Crystal; System; Theory; Remark; Result
OH-terminated amorphous Al2O3 (7.2 OH nm⁻²); "reaction [C6H5N]H* + ZnEt2 → [C6H5N]ZnEt* + C2H6 (ZnEt2 = diethylzinc) at a full inhibitor layer of aniline (bound by aniline + OH* → C6H6N* + H2O; 4.5 per nm²), less one molecule per cell,, A = 1.11 nm² per cell"; r2SCAN+rVV10; "not checked against measurements; one patch of a glass that a learned potential made; the slab has a lower form"; reaction energy to the adsorbed products, relative to the separated reactants -0.97 eV
OH-terminated amorphous SiO2 (4.1 OH nm⁻²); "reaction C4H7O2* + H2O → nPrCOOH + OH* at a full inhibitor layer of butanoic acid (bound by nPrCOOH + OH* → C4H7O2* + H2O; 3.4 per nm²), in-plane cell area 1.45 nm², pressure of the gas 10 Pa"; transition-state theory on ωB97M-V//r2SCAN+rVV10; "r2SCAN+rVV10 missed its lab check on layers' densities and losses; one patch of a glass that a learned potential made; the slab has a lower form"; "k_B T² d ln k_des/dT for the gaseous product at 250 °C 1.08 eV; log10 of the rate coefficient for desorption of the gaseous product in s⁻¹ at 250 °C 8.6"
clean (110) facet of Mo; "(cyclopentadienyl)indium adsorbed on a full inhibitor layer of aniline (bound by aniline → C6H6N* + ½ H2; 2.6 per nm²), A = 1.54 nm² per cell"; r2SCAN+rVV10; not checked against measurements; energy change on adsorption of the intact molecule (negative if bound) -0.57 eV
amorphous HfO2 with 6.7 OH per nm²; dicarbonyl(cyclopentadienyl)cobalt adsorbed, 1.19 nm² cell, gas at 10 Pa; transition-state theory on optB88-vdW//r2SCAN+rVV10; "not checked against measurements; one patch of a glass that a learned potential made"; log10 of the equilibrium fractional coverage by the intact molecule at 250 °C, ignoring reactions -4.7
clean (0001) facet of Ru; "TiI4 adsorbed on a full inhibitor layer of butanethiol (bound by BuSH → C4H9S* + ½ H2; 5.7 per nm²), less one molecule per cell,, A = 1.57 nm² per cell"; rev-vdW-DF2//r2SCAN+rVV10; "not checked against measurements; the adsorbed precursor is ionized, so this holds only at about one per cell"; energy change on adsorption of the intact molecule (negative if bound) -0.87 eV
TiN (100), bare; "reaction [C6H5N]H* + NiCp2 → [C6H5N]Ni(C5H5)* + CpH (NiCp2 = bis(cyclopentadienyl)nickel) at a full inhibitor layer of aniline (bound by aniline → C6H6N* + ½ H2; 4.5 per nm²), less one molecule per cell,, A = 1.78 nm² per cell"; optB88-vdW//r2SCAN+rVV10; not checked against measurements; E(separated products) − E(separated reactants) 0.29 eV
bare W-terminated WC(0001); "reaction MoO2Cl2 → MoO2Cl* + Cl* at a full inhibitor layer of (dimethylamino)trimethylsilane (bound by SiMe3(NMe2) → SiC4H12N* + CH3*; 1.1 per nm²), in-plane cell area 0.88 nm², pressure of the gas 10 Pa"; transition-state theory on r2SCAN+rVV10; "not checked against measurements; an upper limit; with estimated vibrations"; "log10(net TOF / s⁻¹) at 250 °C, without competing reactions 4.2; log10(net TOF / s⁻¹) at 400 °C, without competing reactions 4.2; log10(net TOF / s⁻¹) at 550 °C, without competing reactions 4.1"
hydroxylated m-ZrO2(-111) with 4.5 × 10¹⁴ bridging OH/cm²; reaction Ru(acac)2(CO)2 → Ru(acac)(CO)2* + acac* (Ru(acac)2(CO)2 = bis(acetylacetonato)dicarbonylruthenium), in-plane cell area 1.33 nm², pressure of the gas 10 Pa; transition-state theory on optB88-vdW//r2SCAN+rVV10; "r2SCAN+rVV10 missed its lab check on sticking probabilities; a higher saddle may lie on the way; crowded by its periodic images; includes a rearrangement of the surface; the adsorbed molecule has a nearly broken bond"; "Arrhenius activation energy at 250 °C, relative to the adsorbed state 1.39 eV; log k (base 10, k in s⁻¹) for the surface reaction from the adsorbed state at 250 °C 0.7; log10 of the site-normalised forward rate (s⁻¹) at 250 °C, reverse step neglected 0.7"
La2O3(0001) (hexagonal, hydroxylated, 10.0 OH/nm²); "reaction Ru(tmm)(CO)3 → RuC7H6O3* (in which the surface's O-H bond parts; Ru(tmm)(CO)3 = tricarbonyl(trimethylenemethane)ruthenium), in-plane cell area 1.20 nm², pressure of the gas 10 Pa"; transition-state theory on rev-vdW-DF2//r2SCAN+rVV10; "this method missed its lab check on sticking probabilities; includes a rearrangement of the surface; the slab has a lower form; the surface has many forms, and lower ones may exist"; "Arrhenius activation energy at 250 °C, relative to the adsorbed state 0.54 eV; log k (base 10, k in s⁻¹) for the surface reaction from the adsorbed state at 250 °C 6.6; log10 of the site-normalised forward rate (s⁻¹) at 250 °C, reverse step neglected -1.7"
bare Cu(111); "reaction HfCp(NMe2)3 → Hf(C5H5)(NMe2)2* + NMe2* (HfCp(NMe2)3 = (cyclopentadienyl)tris(dimethylamido)hafnium) at a full inhibitor layer of butanoic acid (bound by nPrCOOH → C4H7O2* + ½ H2; 6.1 per nm²), less one molecule per cell,, 1.48 nm² cell, gas at 10 Pa"; transition-state theory on r2SCAN+rVV10; "not checked against measurements; a higher saddle may lie on the way; a surface atom is drawn up, over an unknown barrier; an unconfirmed saddle; the product can fall back, so it assumes a further step that takes 1 s; with estimated vibrations"; "log10(net TOF / s⁻¹) at 150 °C, without competing reactions -50.9; log10(net TOF / s⁻¹) at 250 °C, without competing reactions -44.5; log10(net TOF / s⁻¹) at 350 °C, without competing reactions -40.1"
bare (010) surface plane of NiSi (Pnma indexing, shortest cell edge along b); reaction Ru(EtCp)2 → Ru(EtCp)* + EtCp* (Ru(EtCp)2 = bis(ethylcyclopentadienyl)ruthenium), A = 1.13 nm² per cell; RPBE//r2SCAN+rVV10; "r2SCAN+rVV10 missed its lab check on barriers; a higher saddle may lie on the way; crowded by its periodic images; the adsorbed molecule has a nearly broken bond; the slab has a lower form"; activation barrier from the adsorbed state 0.20 eV
β-Si3N4(0001) with 6.0 OH and 6.0 NH per nm², carrying the product of Mo(cht)(CO)3 → Mo(cht)(CO)2* + CO; H2 adsorbed, A = 1.50 nm² per cell; HSE06-D3(BJ)//r2SCAN+rVV10; "not checked against measurements; the precursor's own reaction is doubtful; the slab has a lower form"; energy change on adsorption of the intact molecule (negative if bound) -0.09 eV